{"formula": "Hf2S4Se4TaV", "sg": "C2/m", "xc": "optB88-vdW+SOC", "remark": "doubtful: it includes the strain energy of another functional's geometry", "mixing enthalpy with respect to P2/m HfTaS2Se2 and P2/m HfVS2Se2 [meV/atom]": -12.31}